Simulation summary

Q: What does r2SCAN on HSE06 geometries give for Li on Ga's site in wurtzite GaN in P63mc (charge 0, spin 1, about Cs symmetry, nucleus: Ga with 4 N at 1.91 to 1.96 Å, 3.84 Å from the atom with the most spin, mean of 2 alike)?
A: The quadrupole coupling eQVzz/h of ⁶⁹Ga is -12.0 MHz and the net spin on the atom (in its Voronoi cell) is 0.001 electrons.